Relaxed structures from a DFT study of randomly placed Ge atoms on Al sites in Al (Fm-3m); 5.8 per 100 lattice sites

They can include metastable forms, forms that only their symmetry keeps from distorting, and reference structures, such as a clean host or a free molecule. Many lattices were held, and may come from another functional. Learned potentials proposed many of the starting structures, and made any amorphous part.

A periodic cell (196 Al and 12 Ge atoms), relaxed in PBEsol with the lattice free:
208
Lattice="3.9532 -10.0024 10.0566 4.0904 -8.1053 -12.2262 14.0054 6.0114 -0.0579" pbc="T T T"
Al 18.083 -4.096 -10.267
Al 6.066 -8.103 -10.213
Al 8.066 -6.095 -10.234
Al 12.083 -6.096 -10.244
Al 10.058 -4.058 -10.203
Al 14.081 -4.102 -10.234
Al 16.09 -2.079 -10.231
Al 18.076 -6.097 -8.255
Al 6.068 -10.106 -8.193
Al 10.057 -10.094 -8.236
Al 4.058 -8.099 -8.178
Al 8.05 -8.082 -8.216
Al 12.084 -8.112 -8.248
Al 6.035 -6.104 -8.175
Al 10.081 -6.08 -8.216
Al 14.071 -6.099 -8.232
Al 12.078 -4.089 -8.209
Al 16.066 -4.088 -8.225
Al 14.066 -2.072 -8.213
Al 16.07 -0.061 -8.191
Ge 8.015 -4.138 -8.131
Al 6.062 -12.115 -6.2
Al 10.058 -12.098 -6.205
Al 8.056 -10.096 -6.193
Al 12.069 -10.11 -6.216
Al 6.058 -8.075 -6.17
Ge 10.061 -8.074 -6.193
Al 14.061 -8.103 -6.212
Al 18.07 -8.09 -6.238
Al 12.074 -6.072 -6.185
Al 16.06 -6.09 -6.216
Al 14.062 -4.075 -6.194
Al 18.05 -4.089 -6.231
Al 16.059 -2.075 -6.201
Al 14.056 -0.047 -6.17
Al 4.054 -6.076 -6.138
Al 8.029 -6.082 -6.133
Al 6.017 -4.065 -6.108
Al 10.068 -4.082 -6.144
Al 8.048 -2.05 -6.124
Al 12.086 -2.055 -6.147
Al 10.046 -14.107 -4.194
Al 8.05 -12.104 -4.18
Al 12.04 -12.095 -4.184
Al 16.071 -12.105 -4.203
Al 10.031 -10.089 -4.163
Al 14.056 -10.066 -4.173
Al 18.067 -10.078 -4.233
Al 12.056 -8.065 -4.171
Al 16.056 -8.074 -4.185
Al 20.055 -8.079 -4.23
Al 14.055 -6.059 -4.171
Al 18.044 -6.087 -4.2
Al 16.059 -4.054 -4.173
Ge 6.029 -10.087 -4.143
Al 4.041 -8.069 -4.121
Al 8.029 -8.064 -4.121
Al 6.02 -6.068 -4.112
Al 10.039 -6.049 -4.132
Al 8.026 -4.064 -4.134
Al 12.048 -4.058 -4.149
Al 4.043 -4.024 -4.094
Al 14.045 -2.062 -4.143
Al 6.023 -2.027 -4.115
Al 10.052 -2.044 -4.142
Al 8.035 -0.018 -4.117
Al 12.054 -0.034 -4.129
Ge 16.047 -0.037 -4.124
Al 14.023 1.987 -4.132
Al 10.025 -16.112 -2.18
Al 8.031 -14.093 -2.153
Al 12.033 -14.114 -2.191
Al 16.032 -14.121 -2.189
Al 10.01 -12.081 -2.183
Al 14.067 -12.085 -2.197
Ge 18.053 -12.102 -2.2
Al 12.029 -10.052 -2.183
Al 16.041 -10.067 -2.186
Al 20.055 -10.075 -2.211
Al 14.03 -8.059 -2.164
Al 18.054 -8.08 -2.191
Al 16.044 -6.045 -2.164
Al 6.035 -12.093 -2.116
Al 8.034 -10.073 -2.12
Al 6.027 -8.047 -2.09
Al 10.029 -8.047 -2.141
Al 4.043 -6.042 -2.075
Al 8.016 -6.035 -2.102
Al 12.031 -6.048 -2.126
Al 14.028 -4.051 -2.132
Al 18.03 -4.055 -2.147
Al 2.019 -4.001 -2.06
Al 6.016 -4.041 -2.085
Al 10.032 -4.047 -2.109
Al 16.027 -2.073 -2.126
Al 4.031 -2.017 -2.065
Ge 8.022 -2.024 -2.096
Al 12.016 -2.04 -2.109
Al 6.007 -0.001 -2.057
Al 10.045 -0.007 -2.095
Al 14.002 -0.031 -2.109
Al 12.027 1.992 -2.091
Al 14.021 3.995 -2.099
Al 16.032 -12.066 -0.168
Ge 11.992 -12.03 -0.236
Al 14.027 -10.054 -0.15
Al 18.044 -10.065 -0.156
Al 20.032 -8.063 -0.164
Al 8.017 -16.089 -0.133
Al 10.002 -14.096 -0.15
Al 8.036 -12.07 -0.11
Al 6.026 -10.057 -0.096
Al 10.003 -10.038 -0.12
Al 4.023 -8.06 -0.065
Al 12.03 -8.063 -0.117
Al 8.016 -8.04 -0.095
Ge 16.03 -8.045 -0.127
Al 5.999 -6.035 -0.067
Al 10.021 -6.045 -0.089
Al 14.01 -6.037 -0.111
Al 18.038 -6.039 -0.143
Al 4.01 -4.011 -0.051
Al 8.009 -4.039 -0.056
Al 12.012 -4.04 -0.089
Al 16.016 -4.043 -0.116
Al 13.997 -2.051 -0.091
Al 10.031 -2.008 -0.066
Al 12.023 -0.008 -0.074
Ge 16.011 -0.033 -0.125
Al 10.016 2.004 -0.054
Al 14.001 2.001 -0.07
Al 12.02 3.998 -0.059
Al 2 -2.014 -0.023
Al 5.996 -2.01 -0.04
Al 3.994 -0.005 -0.024
Al 8.014 0.005 -0.047
Al 6 2.004 -0.013
Al 8.02 -14.068 1.911
Al 6.024 -12.05 1.93
Al 10.014 -12.059 1.905
Ge 14.099 -12.014 1.931
Al 12.014 -10.059 1.913
Al 8.013 -10.042 1.927
Al 16.043 -10.037 1.893
Al 14 -8.054 1.916
Al 6.003 -8.04 1.943
Al 10.013 -8.043 1.922
Al 18.042 -8.034 1.887
Al 8 -6.049 1.925
Al 12.01 -6.046 1.921
Al 16.008 -6.022 1.907
Al 10.015 -4.026 1.936
Al 13.997 -4.032 1.929
Al 18.013 -4.038 1.898
Al 7.999 -1.995 1.931
Al 12.006 -2.016 1.941
Al 16.001 -2.043 1.923
Al 13.995 -0.01 1.942
Al 4.001 -6.027 1.977
Al 1.992 -4.004 1.998
Al 5.973 -4.018 1.952
Al 3.987 -1.995 1.991
Al 5.987 0.008 1.988
Al 10.005 -0.001 1.96
Al 11.998 2.003 1.967
Al 6.008 -14.033 3.941
Al 8.005 -12.032 3.94
Al 9.995 -10.031 3.938
Al 14.01 -10.022 3.941
Al 11.994 -8.038 3.934
Al 16.009 -8.028 3.903
Al 13.994 -6.029 3.937
Al 18.004 -6.021 3.911
Ge 7.928 -4.028 3.919
Al 15.988 -4.014 3.938
Al 15.989 0 3.936
Al 5.998 -10.032 3.966
Al 3.987 -8.033 3.987
Al 7.991 -8.017 3.963
Al 5.967 -6.04 3.977
Al 9.997 -6.022 3.951
Al 3.988 -4.001 4.003
Al 11.994 -4.019 3.954
Al 9.989 -2.006 3.967
Al 13.989 -2.004 3.954
Al 11.988 -0.002 3.976
Al 15.986 -6.014 5.949
Al 17.984 -4.009 5.945
Al 5.99 -12.034 5.978
Al 7.984 -10.021 5.976
Al 5.976 -8.018 6.002
Al 9.978 -8.012 5.975
Al 13.993 -8.025 5.951
Al 3.977 -6.004 6.016
Al 7.972 -6.012 6.004
Al 11.998 -6.037 5.971
Al 13.973 -4.003 5.978
Al 11.994 -1.973 6.001
Al 15.982 -1.99 5.959
Ge 10.022 -3.993 6.062
Al 5.965 -10.025 8.015
Al 3.959 -8.002 8.034
Al 7.96 -8.015 8.012
Al 11.977 -8.024 7.992
Al 9.972 -6.03 8.028
Al 13.968 -6.017 7.982
Al 15.983 -3.995 7.969
Al 17.947 -3.995 9.993

A periodic cell (196 Al and 12 Ge atoms), relaxed in PBEsol with the lattice free:
208
Lattice="4.0212 -8.0396 -12.0611 -12.0912 4.0264 -8.0542 8.063 12.0826 -4.0288" pbc="T T T"
Al -0.004 8.05 -24.112
Al -2.002 4.047 -22.126
Al 0.002 6.053 -22.124
Ge -4.119 4.031 -20.182
Al -6.052 -1.99 -20.11
Al -4.011 0.027 -20.099
Al -2.022 2.03 -20.119
Al 0 4.044 -20.115
Al -2.022 6.051 -20.115
Al 2.016 6.056 -20.126
Al 0.001 8.053 -20.136
Al -6.043 -4.014 -18.1
Al -8.069 -1.997 -18.097
Al -4.032 -1.989 -18.104
Al -6.044 0.006 -18.103
Al -2.012 0.027 -18.1
Al -4.023 2.033 -18.097
Al 0.021 2.007 -18.101
Al 4.008 2.037 -18.114
Al 1.998 4.05 -18.109
Al 6.035 4.035 -18.106
Al -4.03 6.047 -18.106
Al 4.026 6.049 -18.111
Al 0.027 6.087 -18.099
Al -2.023 8.049 -18.106
Al 2.032 8.06 -18.109
Ge -0.007 10.076 -18.111
Ge -1.961 4.049 -18.046
Al -4.023 -4.018 -16.093
Ge -0.032 -4.02 -16.098
Al -6.036 -2.003 -16.105
Al -2.037 -1.982 -16.084
Al 2.002 -2.001 -16.1
Al -8.063 0.011 -16.106
Al -4.033 0.013 -16.091
Al -0.004 -0.002 -16.082
Al 3.983 -0.006 -16.088
Al -6.048 2.019 -16.09
Al -2.006 2.001 -16.066
Al 2.008 2.03 -16.092
Al -4.036 4.036 -16.084
Al 0.017 4.044 -16.077
Al 8.05 4.039 -16.094
Al 3.991 4.069 -16.091
Al 6.028 6.041 -16.093
Al -2.011 6.07 -16.072
Al 2.006 6.063 -16.088
Al -4.028 8.056 -16.1
Al 0.001 8.064 -16.079
Al 4.028 8.059 -16.091
Al -2.033 10.072 -16.093
Al 2.032 10.072 -16.086
Ge 5.972 2.047 -16.03
Al 0.001 -6.052 -14.066
Al -2.038 -4.023 -14.066
Al 1.998 -4.012 -14.065
Al -4.034 -2.005 -14.082
Al -0.008 -2.001 -14.067
Al 4.003 -2.016 -14.08
Al -6.031 0.015 -14.082
Al -2.022 0.007 -14.072
Al 1.997 0.003 -14.076
Al 6.016 -0.018 -14.095
Al -8.049 2 -14.079
Al -4.034 2.026 -14.082
Al -0.006 2.026 -14.076
Al 3.991 2.035 -14.07
Al 8.06 2.051 -14.097
Al -6.055 4.031 -14.093
Al -2.014 4.033 -14.084
Al 2.011 4.044 -14.071
Al 10.073 4.042 -14.068
Al 6.032 4.071 -14.063
Al -4.03 6.045 -14.083
Al 8.048 6.041 -14.08
Al -0.002 6.051 -14.076
Al 4.016 6.057 -14.07
Al -6.027 8.058 -14.097
Al -2.014 8.069 -14.078
Al 2.012 8.066 -14.079
Al 6.037 8.055 -14.089
Al -4.029 10.067 -14.092
Al -0.001 10.085 -14.094
Al 4.03 10.063 -14.085
Al -2.031 12.077 -14.091
Al -0.014 -4.027 -12.077
Al 4.015 -4.013 -12.051
Al -2.03 -2.01 -12.063
Al 1.992 -2.003 -12.057
Al -8.059 0.004 -12.07
Al -4.028 0.01 -12.07
Al 0.006 0.009 -12.06
Ge 4.027 0.024 -12.056
Al -10.086 2.009 -12.076
Al -6.029 2.017 -12.08
Al -2.016 2.023 -12.075
Al 1.987 2.03 -12.051
Al 6.031 2.059 -12.075
Al -8.052 4.043 -12.087
Al -4.027 4.034 -12.08
Al -0.012 4.039 -12.071
Al 4.008 4.035 -12.057
Al 8.059 4.033 -12.064
Al -6.04 6.041 -12.074
Al -2.015 6.045 -12.078
Al 10.069 6.042 -12.079
Al 2.008 6.053 -12.07
Al 6.037 6.051 -12.054
Al -4.025 8.054 -12.075
Al 0 8.065 -12.081
Al 4.027 8.062 -12.067
Al 8.048 8.057 -12.077
Al -6.023 10.076 -12.067
Al -2.018 10.074 -12.077
Al 2.012 10.071 -12.074
Al -4.023 12.083 -12.071
Al 0.002 12.072 -12.075
Al -2.024 14.098 -12.07
Al 1.984 -6.036 -12.031
Al 6.028 -2.021 -12.046
Al 1.996 -4.019 -10.05
Al -0.016 -2.012 -10.057
Al -6.03 -0.008 -10.056
Al -2.023 0.008 -10.063
Ge -8.059 2.014 -10.06
Al -4.04 2.021 -10.058
Al -0.017 2.027 -10.058
Al -10.078 4.034 -10.076
Al -6.03 4.045 -10.058
Al -2.024 4.036 -10.063
Al 2.001 4.037 -10.06
Al 6.049 4.035 -10.055
Al -8.048 6.026 -10.065
Al -4.029 6.041 -10.056
Al -0.01 6.049 -10.067
Al 4.021 6.036 -10.068
Al 8.075 6.045 -10.062
Al -6.042 8.045 -10.064
Al -2.014 8.059 -10.065
Al 2.006 8.057 -10.068
Al 6.052 8.058 -10.071
Al -8.035 10.05 -10.097
Al -4.023 10.067 -10.068
Al -0.002 10.071 -10.069
Al 4.029 10.08 -10.061
Al -2.013 12.082 -10.063
Al 2.012 12.083 -10.074
Al 0.005 14.094 -10.084
Al 4.022 -2.015 -10.03
Al 1.994 0.01 -10.033
Al 6.05 0.011 -10.025
Al 4.026 2.032 -10.048
Al -2.029 -2.015 -8.052
Al 2.004 -2.022 -8.051
Al -4.032 0 -8.054
Al -0.021 0.003 -8.061
Al 4.042 0.008 -8.055
Al -2.023 2.018 -8.057
Al 2.002 2.039 -8.053
Al -0.006 4.033 -8.056
Al -6.036 6.047 -8.054
Al -2.012 6.043 -8.059
Al 1.993 6.045 -8.056
Al 6.071 6.044 -8.07
Al 4.022 8.047 -8.103
Al -4.031 8.059 -8.061
Al -0.004 8.056 -8.059
Al 8.06 8.06 -8.052
Al -2.015 10.07 -8.055
Al 2.002 10.076 -8.067
Al 6.062 10.072 -8.076
Al -0.011 12.088 -8.064
Al 4.032 12.101 -8.077
Al 2 14.085 -8.066
Al -6.037 2.016 -8.049
Al 6.049 2.034 -8.046
Al -8.061 4.042 -8.043
Al -4.028 4.037 -8.048
Al 4.028 4.039 -8.05
Al -0.015 -2.024 -6.055
Ge 2.014 0.014 -6.052
Al -4.032 2.002 -6.06
Al -6.054 4.03 -6.054
Al -2.011 4.036 -6.054
Al -4.031 6.063 -6.06
Ge 4.051 6.072 -6.066
Al -2.004 8.051 -6.052
Ge 4.078 10.026 -6.101
Al 2.005 -4.008 -6.036
Al -2.01 -0.007 -6.047
Al -0.018 2.026 -6.032
Al 4.046 2.039 -6.042
Al 2 4.019 -6.028
Al 0.004 6.04 -6.046
Al 6.095 8.044 -6.034
Al 1.989 8.076 -6.041
Al 8.066 10.082 -6.038
Al 6.042 12.067 -6.042
Al -2.026 2.009 -4.051
Al 2.007 6.066 -4.054
Al -0.015 -0.014 -4.043
Al 2.01 2.029 -4.011
Al -0.023 4.03 -4.029
Al 4.061 4.025 -4.05
Al 4.041 8.066 -4.01
Al 6.058 10.069 -4.019
Ge -0.05 1.952 -1.987
Ge 2.078 4.069 -2.029

A periodic cell (196 Al and 12 Ge atoms), relaxed in PBEsol with the lattice free:
208
Lattice="0.0315 8.0524 12.0852 -0.0222 -12.0575 8.0426 16.1083 0.0399 0.0155" pbc="T T T"
Al 4.026 -1.992 2.011
Al 8.068 -1.979 2.01
Ge 12.079 -1.968 2.005
Al 16.097 -1.968 2.024
Al 2.019 0.007 2.015
Al 6.049 0.013 2.022
Al 10.061 0.047 2.029
Al 14.108 0.045 2.027
Al 14.085 -5.998 4.037
Al -0.004 -4.03 4.008
Al 4.021 -4.007 4.027
Al 8.051 -3.993 4.018
Al 12.069 -3.991 4.043
Al 2.021 -2 4.009
Al 6.046 -1.991 4.026
Al 10.053 -1.976 4.044
Al 14.087 -1.97 4.024
Al 0.003 0.03 4.008
Al 4.036 0.005 4.027
Al 8.061 0.025 4.04
Al 2.046 1.996 4.035
Al 6.047 2.026 4.034
Al 14.086 2.035 4.048
Al 12.076 0.037 4.051
Al 10.079 2.025 4.062
Al 1.993 -8.039 6.019
Al 6.022 -8.025 5.991
Al 10.055 -8.018 6.037
Al 14.077 -8.006 6.041
Al -0.008 -6.024 6.034
Al 4.018 -6.021 5.997
Al 8.044 -5.996 6.017
Al 12.068 -6.003 6.039
Al 2.01 -4.014 6.017
Al 6.05 -3.997 6.018
Al 10.061 -3.997 6.036
Al 14.078 -3.994 6.044
Al 4.014 -1.997 6.029
Al 8.055 -1.991 6.041
Al 12.089 -1.974 6.038
Ge 16.089 -1.944 6.011
Al 6.039 0.011 6.044
Al 6.056 4.038 6.045
Al 2.032 0.015 6.059
Al 10.068 0.026 6.068
Al 14.086 0.058 6.058
Al 0.012 1.983 6.066
Al 4.051 2.02 6.053
Al 8.059 2.034 6.051
Al 12.081 2.046 6.058
Al 2.053 4.031 6.063
Al 14.092 4.062 6.087
Al -0.014 -12.048 8.049
Al 4.003 -12.041 8.044
Al 8.033 -12.026 8.044
Al 6.01 -10.065 8.04
Al 2 -10.045 8.039
Al 10.047 -10.021 8.049
Al -0.001 -8.039 8.041
Ge 7.963 -8.029 8.003
Al 2.008 -6.023 8.034
Al 6.043 -5.996 8.047
Al 14.066 -5.992 8.037
Al 0.009 -3.994 8.025
Ge 4.058 -4.047 8.042
Al 10.061 -2.007 8.039
Al 8.033 0.022 8.042
Al 10.072 2.064 8.045
Al 0.026 4.024 8.04
Al 14.073 -10.01 8.052
Ge 4.042 -8.01 8.051
Al 12.063 -8.016 8.053
Al 10.054 -6.006 8.058
Al 8.039 -4.011 8.05
Al 12.065 -3.986 8.054
Al 2.025 -1.996 8.056
Al 6.051 -1.993 8.057
Al 14.082 -1.971 8.066
Al 0.006 0.003 8.066
Al 4.055 0.004 8.055
Al 12.086 0.038 8.061
Al 2.039 2.027 8.054
Al 6.053 2.031 8.06
Al 14.101 2.058 8.073
Al 4.055 4.037 8.059
Al 8.06 4.053 8.058
Al 12.088 4.062 8.075
Al -0.014 -10.038 10.049
Ge 16.081 -5.922 10.03
Ge 10.006 0.034 10.025
Al 4.015 -10.043 10.068
Al 8.042 -10.026 10.069
Al 12.079 -10.047 10.071
Al 1.989 -8.027 10.069
Al 6.037 -8.02 10.094
Ge 10.119 -8.005 10.13
Al 14.075 -8 10.068
Al 4.003 -6.017 10.093
Al 8.057 -6.003 10.075
Al 12.105 -5.968 10.08
Al 2.028 -3.977 10.073
Al 6.05 -4.008 10.088
Al 10.067 -3.985 10.074
Al 14.074 -3.947 10.071
Al 4.045 -1.986 10.076
Al 8.039 -2.004 10.067
Al 12.072 -1.962 10.08
Al 16.102 -1.973 10.072
Ge 2.027 0.038 10.095
Al 6.055 0.022 10.078
Al 14.113 0.049 10.078
Al 4.06 2.038 10.074
Al 12.092 2.043 10.078
Al 8.039 2.06 10.079
Al 16.116 2.085 10.086
Al 2.048 4.016 10.068
Al 10.077 4.042 10.075
Al 6.058 4.058 10.076
Al 14.1 4.054 10.078
Ge 0.027 6.036 10.063
Al 4.037 6.05 10.077
Al 8.078 6.058 10.079
Al 12.112 6.063 10.096
Ge -0.007 -8.091 12.136
Al 4.01 -8.027 12.076
Al 8.047 -8.015 12.086
Al 12.102 -7.999 12.107
Al 2.005 -6.008 12.089
Al 6.036 -6.008 12.083
Al 10.075 -5.971 12.103
Al 14.093 -5.98 12.1
Al 0.005 -4.01 12.088
Al 4.03 -3.999 12.08
Al 8.059 -3.994 12.089
Al 12.091 -3.961 12.094
Al 2.02 -1.997 12.095
Al 6.055 -1.982 12.093
Al 10.069 -1.975 12.09
Al 14.119 -1.985 12.097
Al 4.058 0.02 12.1
Al 8.065 0.029 12.097
Ge 12.146 0.039 12.148
Al 16.101 0.05 12.101
Al 2.034 2.037 12.097
Al 6.062 2.037 12.093
Al 10.074 2.044 12.089
Al 14.133 2.075 12.095
Al 0.034 4.027 12.096
Al 4.055 4.048 12.089
Al 12.094 4.036 12.086
Al 8.073 4.052 12.088
Al 2.05 6.047 12.095
Al 6.07 6.063 12.083
Al 10.084 6.064 12.08
Al 14.121 6.071 12.1
Al 10.063 -7.997 14.08
Al 0.003 -6.015 14.108
Al 4.024 -6.014 14.087
Al 8.054 -6.007 14.095
Al 12.08 -5.985 14.104
Al 2.026 -4.007 14.096
Al 6.044 -3.998 14.095
Al 10.069 -3.978 14.111
Al 14.096 -3.975 14.113
Al 4.038 -1.99 14.092
Al 8.065 -1.979 14.102
Al 12.09 -1.98 14.123
Al 16.114 -1.957 14.106
Al 2.025 0.015 14.084
Al 6.061 0.026 14.105
Al 10.076 0.039 14.099
Al 14.125 0.047 14.126
Al 0.023 2.02 14.098
Al 4.051 2.037 14.106
Al 8.074 2.046 14.103
Al 12.098 2.079 14.129
Al 2.043 4.044 14.101
Al 6.072 4.055 14.094
Al 10.077 4.05 14.095
Al 14.128 4.055 14.107
Al 2.033 -6.017 16.094
Al 6.035 -6.009 16.105
Al 10.071 -5.998 16.117
Al 14.083 -5.981 16.115
Al 0.008 -3.996 16.092
Al 4.037 -3.999 16.103
Al 8.061 -3.997 16.107
Al 12.082 -3.984 16.125
Al 2.023 -1.998 16.099
Al 6.054 -1.989 16.103
Al 10.076 -1.973 16.113
Al 14.108 -1.961 16.112
Al 0.024 0.009 16.117
Al 4.033 0.013 16.101
Al 8.076 0.031 16.11
Al 12.092 0.046 16.111
Al 2.029 2.029 16.102
Al 6.071 2.037 16.103
Al 10.082 2.042 16.108
Al 2.028 -3.999 18.117
Al 6.043 -3.999 18.112
Al 10.075 -3.988 18.125
Al 14.096 -3.966 18.134
Al 0.017 -2.008 18.115
Al 4.039 -1.999 18.105
Al 8.065 -2.006 18.094
Al 12.089 -1.965 18.121
Al 12.08 -3.961 20.126
